MACE-MPA-0 (machine-learned potential) predicts that Lu2ScAlO6 (space group P4/mmm) has a heat of formation of -3.14 eV per atom.

LAK predicts that LaNiO₃ (space group Pm3̄m, No. 221) (remark: doubtful: it includes the strain energy of another functional's geometry) has a heat of formation of -2.54 eV per atom.

PBEsol predicts that CN₄Ti₄W (space group P3m1, No. 156) has a heat of formation of -1.14 eV per atom.

r2SCAN predicts that O₂Ti (space group Pnma, No. 62) (remark: doubtful: it includes the strain energy of another functional's geometry) has a heat of formation of -3.30 eV per atom. As measured, O2Ti (phase not stated) has a formation enthalpy of -218 kcal/mol (298 K).

LDA predicts that AlMnRu₂ (space group I4/mmm, No. 139) (remark: doubtful: it includes the strain energy of another functional's geometry) has a heat of formation of -0.32 eV per atom.

rev-vdW-DF2 gives Mo4SeTe7 (space group P3m1) a heat of formation of -0.30 eV per atom.

PET-OMat-S (machine-learned potential) predicts that NiPd (space group R-3m) has a heat of formation of 0.05 eV per atom.

MS2 predicts that AlBN₄Sc₂ (space group Pm, No. 6) (remark: doubtful: it includes the strain energy of another functional's geometry) has a heat of formation of -1.27 eV per atom.

PBE predicts that HgMn₂O₄ (space group C2/c, No. 15) has a heat of formation of -1.28 eV per atom.

PBE predicts that rock-salt GeSe (remark: doubtful: it includes the strain energy of another functional's geometry) has a heat of formation of -0.23 eV per atom. In experiments on GeSe (Pnma), the formation enthalpy is -50.3 kJ/mol (298.15 K, fluorine combustion calorimetry).

PBEsol predicts that CdAuAlS4 (space group R3m) has a heat of formation of -0.37 eV per atom.

r2SCAN+D3(BJ) predicts that Ga₄SSe₃ (space group Pm, No. 6) (remark: doubtful: it includes the strain energy of another functional's geometry) has a heat of formation of -0.72 eV per atom.